Simulation summary

Task: estimate the r2SCAN+rVV10 result for Cs2CaYbP2 in P-4m2.
Answer: average atomic basin volume of cesium from Bader analysis 40.3 Å³, average atomic basin volume of calcium from Bader analysis 14.9 Å³, average atomic basin volume of ytterbium from Bader analysis 19.4 Å³ and average atomic basin volume of phosphorus from Bader analysis 43.5 Å³

Task: estimate the r2SCAN+rVV10 result for C11H11NO4 in P21.
Answer: average atomic basin volume of carbon from Bader analysis 9.0 Å³, average atomic basin volume of hydrogen from Bader analysis 5.8 Å³, average atomic basin volume of oxygen from Bader analysis 16.3 Å³ and average atomic basin volume of nitrogen from Bader analysis 13.3 Å³

Q: What does r2SCAN+U give for Sr3BiFe2O9 in P-3m1?
A: The per-atom electron population of the occupied O(2p) states is 5.2 and the band center ε_2p − EF of occupied O states is -2.87 eV.

Task: estimate the r2SCAN+rVV10 result for AuI3 in P-1.
Answer: average Bader charge of Au 0.14 e and average Bader charge of I -0.05 e

Task: estimate the HSE06 result for TiSnSe2 in R-3m.
Answer: calculated VBM–CBM gap 0.00 eV

Q: What does r2SCAN+rVV10 give for NaSbPo2 in C2/c?
A: The L* is 80, the CIELAB a* is -1, the CIELAB b* is 1 and the CIELAB chroma C* is 1.

Task: estimate the r²SCAN result for ZrMnFe in Imma.
Answer: Vzz(Zr) -0.47 ×10²¹ V/m², EFG asymmetry parameter η at the Zr site 0.62, absolute value of the nuclear quadrupole coupling constant of zirconium 2.00 MHz, highest nuclear quadrupole resonance frequency of zirconium 0.563 MHz, Vzz(Mn) -3.59 ×10²¹ V/m² and EFG asymmetry parameter η at the Mn site 0.05

Q: What does r²SCAN give for Mg16AgAl12 in R3m?
A: The ρλ along the worst axis is 20.5 ×10⁻¹⁶ Ω m².